Computed values

We ran r2SCAN on Zr4CoGa3 [Pmm2] and found that its volume is 18.6 Å³ per atom. We ran r²SCAN+U on TlSr2FeO5 [Cmc21, No. 36] and found that its volume is 14.2 Å³ per atom. When BaGdCuTe2Se [Cmcm, No. 63] is calculated with r²SCAN+rVV10 shifted to the HSE06 gap, the refractive index at long wavelengths is 2.80, the electronic permittivity is 7.85, the refractive index at 589 nm is 3.17, the birefringence at long wavelengths is 0.068, the birefringence at 589 nm is 0.030 and the onset of direct absorption at 1 per μm is 1.74 eV. When C19H15NO2 [P-1, No. 2] is calculated with r²SCAN+rVV10 shifted to the HSE06 gap, the onset of direct absorption at 1 per μm is 2.80 eV, the calculated onset above band gap is 0.10 eV, the onset of direct absorption at 10 per μm is 2.97 eV, the direct absorption at 589 nm is 0.00 per μm and the efficiency of an ideal solar cell 0.5 μm thick by direct absorption is 4.6 %. We ran r2SCAN on Na2Hg3S4 [Pbca, No. 61] and found that its volume is 24.0 Å³ per atom. We ran r²SCAN+rVV10 on C17H11NO [Pc] and found that its electrons per atom (filled shells, C 2p) is 2.7, its band centre from the valence band top (filled shells, C 2p) is -5.31 eV, its electrons per atom (filled shells, H 1s) is 0.7, its band centre from the valence band top (filled shells, H 1s) is -6.45 eV, its electrons per atom (filled shells, O 2p) is 4.2 and its band centre from the valence band top (filled shells, O 2p) is -6.18 eV. We ran r2SCAN on Ca7H12At2 [P-6, No. 174] and found that its calculated least direct gap is 3.74 eV, its calculated band gap with spin-orbit coupling is 2.90 eV and its calculated least direct gap with spin-orbit coupling is 3.32 eV. When MnZn5 [Amm2] is calculated with r2SCAN, the volume is 14.1 Å³ per atom. When Rb2NiOs3O12 [C2, No. 5] is calculated with r2SCAN, the net moment is 0.00 μB per atom. We ran r2SCAN on Ag2Au3Zn8 [C2/m, No. 12] and found that its mean Bader charge (Ag) is -0.30 e, its mean Bader charge (Au) is -0.73 e and its mean Bader charge (Zn) is 0.35 e. We ran r2SCAN on LiCaInN2 [P21/c, No. 14] and found that its electron density of states mass is 0.23 m_e, its effective density of conduction states at 300 K is 2.7e+18 per cm³, its distance to the next conduction band is 1.61 eV, its hole mass is 1.0 m_e, its hole density of states mass is 1.3 m_e and its effective density of valence states at 300 K is 3.8e+19 per cm³. We ran r2SCAN on Am6TeO12 [R-3, No. 148] and found that its mean Bader charge (Am) is 2.06 e, its mean Bader charge (Te) is 3.32 e and its mean Bader charge (O) is -1.31 e. We ran r²SCAN+rVV10 on KIBr [C2/m, No. 12] and found that its electron mass (at 19° from a) is 0.42 m_e, its electron mass (along b) is 4.0 m_e and its electron mass (at 19° from the normal to the ab plane) is 31 m_e. We ran r2SCAN on Y2Ru2Zn3 [C2/m, No. 12] and found that its bulk modulus is 101 GPa. We ran r²SCAN+rVV10 shifted to the HSE06 gap on SrCeAgSe2S [Cmcm, No. 63] and found that its refractive index at long wavelengths is 2.34, its electronic permittivity is 5.46, its refractive index at 589 nm is 2.43, its birefringence at long wavelengths is 0.043, its birefringence at 589 nm is 0.048 and its onset of direct absorption at 1 per μm is 2.88 eV. When YNb2Co2 [I4/mmm, No. 139] is calculated with r2SCAN, the colour CIELAB (L*) is 77, the colour CIELAB (a*) is -2, the colour CIELAB (b*) is -5 and the colour CIELAB (C*) is 5.